Task: estimate the r2SCAN result for LaZn2Ge2 [#139].
Answer: E_f -0.52 eV atom⁻¹

Task: estimate the r2SCAN result for Heusler TmAu2In [#225].
Answer: E_f -0.78 eV atom⁻¹

Q: What does r2SCAN give for LaRu2Al3 [#63]?
A: The E_f is -0.58 eV atom⁻¹.

Task: estimate the r2SCAN result for YHfAu6 [Pmm2].
Answer: E_f -0.63 eV atom⁻¹

Q: What does r2SCAN give for Ta8Nb2Al [#2]?
A: The E_f is -0.05 eV atom⁻¹.

Task: estimate the r²SCAN+U result for Cs2Cu3NiF10 [#2].
Answer: E_f -2.26 eV atom⁻¹

Task: estimate the r2SCAN result for La4AgAu3 [Pm].
Answer: E_f -0.74 eV atom⁻¹

Task: estimate the r²SCAN+rVV10 result for Tl4Y3PuSe8 [#166].
Answer: E_f -1.55 eV atom⁻¹